1. α-quartz SiO2 in P3_221, Ga replacing Si, charge +1, spin 1, about C1 symmetry, nucleus: O with 2 Si at 1.60 to 1.64 Å, 2.48 Å from the atom with the most spin: r²SCAN on HSE06 geometries (remark: HSE06, which gave the structure, may spread the hole too far) nuclear quadrupole coupling constant of ¹⁷O -4.03 MHz, net spin within the atom's Voronoi cell 0.127 electrons
2. monoclinic HfO2 in P21/c, Au on Hf's site, charge +2, spin 1/2, about C1 symmetry, nucleus: O with 4 Hf at 2.15 to 2.24 Å, 2.52 Å from the atom with the most spin: r²SCAN on HSE06 geometries nuclear quadrupole coupling constant of ¹⁷O -0.57 MHz, net spin within the atom's Voronoi cell 0.032 electrons